Calculations on P at the fcc Cu Σ19(331)[11̄0] symmetric tilt grain boundary (one impurity atom per 1.11 nm²) with RPBE (remark: the same calculation in r2SCAN missed its lab check) yield a segregation energy from a substitutional site in bulk Cu (negative if bound) (most stable site) of -0.44 eV.

With r2SCAN, we obtain for Ar at the coincidence interface of Cu(111) with bcc Ta(110) (substituting on the most compressed Cu site, one solute atom per 0.78 nm², matched at 14:10 surface cells, rotated by 10.2°, Ta strained by 3.1% and -2.7%) (remark: not checked against measurements; an idealized interface, with no sites tried inside the Ta) a segregation energy from a substitutional site in bulk Cu (negative if bound) of 0.11 eV.